Computed values

F6InRu (space group C2/m) | r2SCAN+rVV10 | mean Bader basin volume (In): 11.4 Å³ | mean Bader basin volume (Ru): 12.3 Å³ | mean Bader basin volume (F): 13.5 Å³
C12H8CoN8 (space group P-1) | r2SCAN+rVV10 | mean Bader basin volume (Co): 9.3 Å³ | mean Bader basin volume (C): 9.8 Å³ | mean Bader basin volume (N): 13.7 Å³ | mean Bader basin volume (H): 6.3 Å³
Zr3NiSb7 (space group Pnma) | r2SCAN | mean Bader basin volume (Zr): 15.5 Å³ | mean Bader basin volume (Ni): 14.3 Å³ | mean Bader basin volume (Sb): 27.2 Å³
Rb2Ag2BaI6 (space group C2/m) | r2SCAN+rVV10 | mean Bader basin volume (Rb): 32.1 Å³ | mean Bader basin volume (Ag): 24.8 Å³ | mean Bader basin volume (Ba): 29.6 Å³ | mean Bader basin volume (I): 56.4 Å³
Ga3PtRu2Sc3 (space group P-62m) | r2SCAN | mean Bader basin volume (Sc): 10.7 Å³ | mean Bader basin volume (Ru): 24.1 Å³ | mean Bader basin volume (Pt): 23.4 Å³ | mean Bader basin volume (Ga): 16.1 Å³
Ca2CrN3 (space group P-1) | r2SCAN | mean Bader basin volume (Ca): 12.4 Å³ | mean Bader basin volume (Cr): 8.2 Å³ | mean Bader basin volume (N): 16.2 Å³
Mn3SnZr2 (space group P63/mmc) | r2SCAN | mean Bader basin volume (Zr): 17.3 Å³ | mean Bader basin volume (Mn): 17.1 Å³ | mean Bader basin volume (Sn): 24.6 Å³
La2Mo2O7 (space group Pnnm) | r2SCAN+U | mean Bader basin volume (La): 18.2 Å³ | mean Bader basin volume (Mo): 10.2 Å³ | mean Bader basin volume (O): 12.9 Å³
CsO12P4Pd (space group P21) | r2SCAN | mean Bader basin volume (Cs): 37.0 Å³ | mean Bader basin volume (Pd): 12.4 Å³ | mean Bader basin volume (P): 3.0 Å³ | mean Bader basin volume (O): 16.5 Å³
MgCu2Ge (space group Cmcm) | r2SCAN | mean Bader basin volume (Mg): 6.1 Å³ | mean Bader basin volume (Cu): 16.8 Å³ | mean Bader basin volume (Ge): 20.3 Å³
Br2Cl2Ir (space group P2/m) | r2SCAN+rVV10 | mean Bader basin volume (Ir): 15.1 Å³ | mean Bader basin volume (Br): 28.7 Å³ | mean Bader basin volume (Cl): 24.8 Å³
Tl4MgBr6 (space group P4/mnc) | r2SCAN+rVV10 | mean Bader basin volume (Tl): 29.7 Å³ | mean Bader basin volume (Mg): 6.1 Å³ | mean Bader basin volume (Br): 35.6 Å³
Bi2PdZr6 (space group P-62m) | r2SCAN | mean Bader basin volume (Zr): 18.9 Å³ | mean Bader basin volume (Pd): 26.5 Å³ | mean Bader basin volume (Bi): 32.3 Å³
BaSn3Zn3 (space group R-3m) | r2SCAN | mean Bader basin volume (Ba): 29.7 Å³ | mean Bader basin volume (Zn): 17.0 Å³ | mean Bader basin volume (Sn): 34.2 Å³
Ge4LiNaO9 (space group Pca21) | r2SCAN | mean Bader basin volume (Na): 9.4 Å³ | mean Bader basin volume (Li): 2.8 Å³ | mean Bader basin volume (Ge): 7.1 Å³ | mean Bader basin volume (O): 14.8 Å³
CrN (chromium nitride) (space group P63/mmc) | r2SCAN | mean Bader basin volume (Cr): 7.8 Å³ | mean Bader basin volume (N): 9.8 Å³
RbS8Sc5 (space group C2/m) | r2SCAN | mean Bader basin volume (Rb): 29.2 Å³ | mean Bader basin volume (Sc): 10.1 Å³ | mean Bader basin volume (S): 30.0 Å³
B2NbO6Tl (space group Pna21) | r2SCAN | mean Bader basin volume (Tl): 30.0 Å³ | mean Bader basin volume (Nb): 9.1 Å³ | mean Bader basin volume (B): 1.6 Å³ | mean Bader basin volume (O): 15.8 Å³
FeLi4O4 (space group P-1) | r2SCAN+U | mean Bader basin volume (Li): 3.1 Å³ | mean Bader basin volume (Fe): 8.9 Å³ | mean Bader basin volume (O): 16.7 Å³
FeSi2Zr (space group Cmce) | r2SCAN | mean Bader basin volume (Zr): 13.4 Å³ | mean Bader basin volume (Fe): 12.1 Å³ | mean Bader basin volume (Si): 16.0 Å³
Li3Mn2HfSe6 (space group C2/m) | r2SCAN | mean Bader basin volume (Li): 3.9 Å³ | mean Bader basin volume (Mn): 11.8 Å³ | mean Bader basin volume (Hf): 13.0 Å³ | mean Bader basin volume (Se): 31.8 Å³
Ag2GeInSr (space group Imm2) | r2SCAN | mean Bader basin volume (Sr): 20.0 Å³ | mean Bader basin volume (Ag): 24.1 Å³ | mean Bader basin volume (In): 23.7 Å³ | mean Bader basin volume (Ge): 25.1 Å³
ZnInF5 (space group C2/c) | r2SCAN | mean Bader basin volume (Zn): 8.7 Å³ | mean Bader basin volume (In): 11.0 Å³ | mean Bader basin volume (F): 14.8 Å³
PuSn3 (space group Pm-3m) | r2SCAN | mean Bader basin volume (Pu): 22.4 Å³ | mean Bader basin volume (Sn): 26.5 Å³